{"compound": "TaNbC (tantalum niobium carbide)", "space_group": "P3m1", "method": "revTPSS", "formation energy [eV per atom]": -0.6}
{"compound": "Sc3ZnO (scandium zinc oxide)", "space_group": "Pm-3m", "method": "r2SCAN+rVV10", "formation energy [eV per atom]": -1.5}
{"compound": "delafossite PdRhO2", "method": "r2SCAN meta-GGA", "formation energy [eV per atom]": -0.7}
{"compound": "KTP-type RbSnO(AsO4)", "method": "HSE06 hybrid DFT", "formation energy [eV per atom]": -1.6}
{"compound": "Ca2VN3 (calcium vanadium nitride)", "space_group": "C2/c", "method": "r2SCAN meta-GGA", "formation energy [eV per atom]": -1.4}
{"compound": "BaCr2O4 (barium chromium oxide)", "space_group": "Pmmn", "method": "r2SCAN meta-GGA", "formation energy [eV per atom]": -2.6}
{"compound": "BaCu2SiS4", "space_group": "P3121", "method": "HSE06 hybrid DFT", "formation energy [eV per atom]": -1.1}
{"compound": "BaCu2O2", "space_group": "I41/amd", "method": "DFT (PBEsol)", "formation energy [eV per atom]": -1.4}
{"compound": "FeAl2O4 (iron aluminum oxide)", "space_group": "I41/amd", "method": "r2SCAN+U", "formation energy [eV per atom]": -2.9, "expt.": "FeAl2O4 (Fd-3m): formation enthalpy -470 kcal/mol (298 K)"}
{"compound": "PbSnSe2 (lead tin selenide)", "space_group": "R-3m", "method": "r2SCAN+rVV10", "formation energy [eV per atom]": -0.5}
{"compound": "AuSeO3", "space_group": "P-1", "method": "r2SCAN meta-GGA", "formation energy [eV per atom]": -0.5}
{"compound": "Ca3Ni2As3", "space_group": "Cmcm", "method": "r2SCAN meta-GGA", "formation energy [eV per atom]": -1.0}
{"compound": "Ag3MnF7", "space_group": "P4/mnc", "method": "r2SCAN+rVV10", "formation energy [eV per atom]": -1.9}
{"compound": "Mg2TeO5", "space_group": "C2/c", "method": "HSE06 hybrid DFT", "formation energy [eV per atom]": -2.0}
{"compound": "Y3ZnN", "space_group": "Pm-3m", "method": "DFT (PBEsol)", "formation energy [eV per atom]": -0.9}
{"compound": "Zr2CuSi2 (zirconium copper silicide)", "space_group": "C2/m", "method": "r2SCAN meta-GGA", "formation energy [eV per atom]": -0.8}